Calculated properties

Cd3Zn3Hg6Se4Te8 in C2, No. 5 by Stillinger-Weber (force field) => aggregate shear-wave velocity V_S 1.638 km/s, Debye temperature from elastic constants 175.4 K
HgCdMg2TeSe3 in P1, No. 1 by PET-OMAD-S (machine-learned potential) => aggregate shear-wave velocity V_S 1.532 km/s, Debye temperature from elastic constants 167.9 K
B8C4Se3S in C2, No. 5 by MACE-MPA-0 (machine-learned potential) => aggregate shear-wave velocity V_S 5.459 km/s, Debye temperature from elastic constants 836.8 K
Ir2V6TiZr3 in R3m, No. 160 by r²SCAN => aggregate shear-wave velocity V_S 2.966 km/s, Debye temperature from elastic constants 391.7 K